| Formula | Space group | System | Functional | Frequency ω at which the normalized cumulative κL of 100 nm grains reaches 50% [cm⁻¹] | Frequency ω at which the normalized cumulative κL of 100 nm grains reaches 90% [cm⁻¹] |
|---|---|---|---|---|---|
| CsErS2 | R-3m | at 600 K | r²SCAN+rVV10 | 56 | 114 |
| pyrochlore praseodymium stannate | - | T/K = 300 | r²SCAN | 73 | 232 |
| Mn2AlCr3S8 (manganese aluminum chromium sulfide) | R-3m | T/K = 300 | r²SCAN | 86 | 207 |
| NaYP2O7 | P21 | at 300 K | r²SCAN | 68 | 397 |
| CdAg2SiTe2Se2 | Fmm2 | T/K = 300 | r²SCAN+rVV10 | 31 | 90 |
| NaGeO(AsO4) | C2/c | at 600 K | r²SCAN | 88 | 330 |
| Zn5TeSe4 | I-4m2 | T/K = 300 | r²SCAN | 61 | 118 |
| MoWTe2Se2 | P-6m2 | T/K = 600 | r²SCAN+rVV10 | 71 | 111 |
| Cr2ZrS4 | C2/m | at 600 K | r²SCAN | 74 | 161 |
| intermetallic Th3Bi4 | I-43d | T/K = 300 | r²SCAN+rVV10 | 48 | 96 |
| delafossite CuSmO2 | - | T/K = 300 | r²SCAN | 61 | 168 |
| MgGa2SnN4 (magnesium gallium tin nitride) | I-42m | T/K = 300 | r²SCAN | 114 | 224 |
| Ag2P2O7 | C2/c | T/K = 600 | r²SCAN | 52 | 268 |
| Ba3OSe2 | C2/c | at 300 K | r²SCAN+rVV10 | 35 | 271 |
| PrSO5H | P2_1/c | T/K = 300 | r²SCAN | 61 | 177 |
| alpha-cuprous tetrachloroaluminate | - | T/K = 300 | r²SCAN | 28 | 57 |